Simulation summary

clean p(2×2)-reconstructed Si(100) surface with asymmetric (buckled) dimers after uptake of 8.5 Cl atoms/nm², reaction Cl(g) → Cl(surface), 1.18 nm^2 surface supercell | RPBE//r2SCAN+rVV10 (remark: r2SCAN+rVV10 missed its lab check on metals; a rebuilt layer, which a real surface needn't reach) | mean reaction energy (from zero up to this coverage) -3.28 eV
AlN(10-10), with one OH on each top Al and one H on each top N, after adsorbing 6.5 HCl per nm², reaction HCl(g) → HCl(surface, split or whole), 0.93 nm^2 surface supercell | HSE06//r2SCAN+rVV10 (remark: not checked against measurements; a rebuilt layer, which a real surface needn't reach; the starting surface has a lower form) | mean reaction energy (from zero up to this coverage) -1.07 eV | mean reaction energy (from 4.3 per nm² up to this coverage) -1.28 eV
initially pristine wurtzite-phase ZnO (101̄0) after 1 O → 2 Br exchange at 0.7 O per nm², reaction O(surface) + 2 HBr(g) → 2 Br(surface) + H2O(g), 1.34 nm^2 surface supercell | RPBE//r2SCAN+rVV10 (remark: not checked against measurements) | mean reaction energy (from zero up to this coverage) -2.08 eV
a-InGaZnO₄ with surface OH (rearranged structure) after OH → Cl exchange at 3.4 sites/nm², reaction OH(surface) + 1/2 Cl2(g) → Cl(surface) + 1/2 O2(g) + 1/2 H2(g), 1.16 nm^2 surface supercell | HSE06//r2SCAN+rVV10 (remark: not checked against measurements; a rebuilt layer, which a real surface needn't reach; one patch of a glass that a learned potential made) | mean reaction energy (from zero up to this coverage) 0.94 eV
clean p(2×2)-reconstructed Ge(100) surface with asymmetric (buckled) dimers after uptake of 1.6 Br atoms/nm², reaction HBr(g) → Br(surface) + 1/2 H2(g), 1.28 nm^2 surface supercell | HSE06//r2SCAN+rVV10 (remark: r2SCAN+rVV10 missed its lab check on metals) | mean reaction energy (from zero up to this coverage) -1.30 eV
initially bare rutile-phase TiO₂(110) with O replaced by Cl (2 Cl per O) at an areal density of 1.7 O nm⁻², reaction O(surface) + 2 HCl(g) → 2 Cl(surface) + H2O(g), 1.15 nm^2 surface supercell | rev-vdW-DF2//r2SCAN+rVV10 (remark: not checked against measurements; a rebuilt layer, which a real surface needn't reach; sensitive to the slab's thickness) | mean reaction energy (from zero up to this coverage) -1.11 eV | mean reaction energy (from 0.9 per nm² up to this coverage) -1.04 eV
initially bare Al(111), after adsorbing 7.3 I per nm², reaction I(g) → I(surface), 0.83 nm² cell | rev-vdW-DF2//r2SCAN+rVV10 (remark: r2SCAN+rVV10 missed its lab check; a rebuilt layer, which a real surface needn't reach) | mean reaction energy (from zero up to this coverage) -2.43 eV
NiSi(010) (Pnma, b < a and b < c) with 3.5 H atoms per nm² adsorbed on the clean surface, reaction H(g) → H(surface), 1.13 nm^2 surface supercell | RPBE//r2SCAN+rVV10 (remark: not checked against measurements; the starting surface has a lower form) | mean reaction energy (from zero up to this coverage) -2.73 eV